formula	system	theory	remark	result
a-InGaZnO₄ at a low density of 5.53 g/cm³	O atom (neighbours Ga at 1.83 Å (which has 4 O), Zn at 1.98 Å (4 O), Zn at 1.99 Å (4 O), In at 2.35 Å (6 O); 3.59 Å from the defect) at an O vacancy holding one H (charge 0; as H on metal; the missing O was bonded to 1 Ga and 2 Zn; nearest metals Zn at 1.6 Å, Zn at 1.8 Å, Ga at 2.2 Å, Zn at 3.3 Å and Ga at 3.3 Å)	LAK on r²SCAN geometries	a learned potential made the glass; this form is never the stable one in HSE06	net s spin on the atom (in its PAW sphere) 0.005 electrons; net p spin on the atom (in its PAW sphere) 0.041 electrons
amorphous In-Ga-Zn oxide (In:Ga:Zn = 1:1:4)	In atom (neighbours O at 2.06, 2.08 and 2.08 Å; nearest metal Zn at 3.07 Å; 1.89 Å from the defect) with the most spin in its sphere at an O vacancy with one H 3.6 Å away (charge 0; as H on metal; the missing O was bonded to 2 In and 2 Zn; the metals nearest to the vacant site are In at 1.9 Å, In at 2.2 Å, Zn at 2.3 Å, Zn at 2.5 Å and In at 3.5 Å)	LAK on r²SCAN geometries	a learned potential made the glass; it may ionize in a larger cell; this form is never the stable one in HSE06	net s spin on the atom (in its PAW sphere) 0.081 electrons; net p spin on the atom (in its PAW sphere) 0.077 electrons; net d spin on the atom (in its PAW sphere) 0.008 electrons
amorphous In-Ga-Zn oxide (In:Ga:Zn = 2:1:2)	In atom (neighbours O at 2.09, 2.13, 2.14, 2.21, 2.22 and 2.51 Å; nearest metal Zn at 2.89 Å; 5.32 Å from the defect) at an O vacancy holding one H (charge 0; as H on metal; the missing O was bonded to 2 In and 1 Ga; nearest metals Ga at 1.6 Å, In at 1.7 Å, Ga at 3.3 Å, In at 3.4 Å and Zn at 3.5 Å)	r2SCAN meta-GGA	a learned potential made the glass; it may ionize in a larger cell; this form is never the stable one in HSE06	net s spin on the atom (in its PAW sphere) 0.003 electrons; net p spin on the atom (in its PAW sphere) 0.001 electrons; net d spin on the atom (in its PAW sphere) 0.000 electrons
amorphous GaZnO_x (Ga/Zn = 1/2)	Ga atom (neighbours O at 1.82, 1.84 and 1.88 Å; nearest metal Zn at 3.02 Å; 1.88 Å from the defect) with the most spin in its sphere at an O vacancy holding one H (charge 0; as H on metal; the missing O was bonded to 1 Ga and 2 Zn; nearest metals Zn at 1.7 Å, Ga at 1.9 Å, Zn at 2.3 Å, Zn at 3.2 Å and Zn at 3.4 Å)	r2SCAN meta-GGA	a learned potential made the glass; it may ionize in a larger cell; this form is never the stable one in HSE06	net s spin on the atom (in its PAW sphere) 0.104 electrons; net p spin on the atom (in its PAW sphere) 0.110 electrons; net d spin on the atom (in its PAW sphere) 0.005 electrons
a-In–Ga–Zn–O with cation ratio In:Ga:Zn = 2:3:1	Ga atom (neighbours O at 1.84, 1.87, 1.88 and 1.88 Å; nearest metal Ga at 3.23 Å; 4.31 Å from the defect) at an O vacancy with one H 4.0 Å away (charge 0; as H on metal; the missing O was bonded to 2 In and 2 Ga; the metals nearest to the vacant site are In at 1.7 Å, Zn at 1.8 Å, Ga at 2.2 Å, Ga at 3.2 Å and Ga at 3.6 Å)	HSE06 on r²SCAN geometries	a learned potential made the glass; it may ionize in a larger cell; this form is never the stable one in HSE06	net s spin on the atom (in its PAW sphere) 0.005 electrons; net p spin on the atom (in its PAW sphere) 0.004 electrons; net d spin on the atom (in its PAW sphere) 0.001 electrons
a-In–Ga–Zn–O with cation ratio In:Ga:Zn = 4:1:1	In atom (neighbours O at 2.13, 2.14, 2.14, 2.17 and 2.21 Å; nearest metal In at 3.00 Å; 2.62 Å from the defect) at an O vacancy holding one H (charge 0; as H on metal; the missing O was bonded to 3 In; nearest metals Ga at 2.0 Å, In at 2.3 Å, In at 2.3 Å, In at 2.6 Å and In at 3.7 Å)	r2SCAN meta-GGA	a learned potential made the glass; the structure isn't a minimum in HSE06; it may ionize in a larger cell; this form is never the stable one in HSE06	net s spin on the atom (in its PAW sphere) 0.004 electrons; net p spin on the atom (in its PAW sphere) 0.005 electrons; net d spin on the atom (in its PAW sphere) 0.003 electrons
a-In–Ga–Zn–O with cation ratio In:Ga:Zn = 3:1:1	In atom (neighbours O at 2.14, 2.17, 2.24, 2.26 and 2.28 Å; H at 1.83 Å; nearest metal Ga at 3.01 Å; 1.83 Å from the defect) at an O vacancy holding one H (charge 0; as H on metal; the missing O was bonded to 3 In; nearest metals In at 2.0 Å, In at 2.1 Å, In at 2.1 Å, Ga at 3.5 Å and In at 3.8 Å)	HSE06 on r²SCAN geometries	a learned potential made the glass; it may ionize in a larger cell; this form is never the stable one in HSE06	net s spin on the atom (in its PAW sphere) 0.006 electrons; net p spin on the atom (in its PAW sphere) 0.007 electrons; net d spin on the atom (in its PAW sphere) 0.004 electrons
amorphous In-Ga-Zn oxide (In:Ga:Zn = 1:1:2)	H atom (neighbours In at 1.80 Å (which has 5 O); nearest O at 2.41 and 2.67 Å) at an O vacancy with one H 4.0 Å away (charge 0; as H on metal; the missing O was bonded to 2 In and 2 Zn; the metals nearest to the vacant site are Ga at 1.8 Å, In at 2.0 Å, Zn at 2.1 Å, Zn at 2.8 Å and Zn at 3.3 Å)	LAK on r²SCAN geometries	a learned potential made the glass; this form is never the stable one in HSE06	net s spin on the atom (in its PAW sphere) 0.003 electrons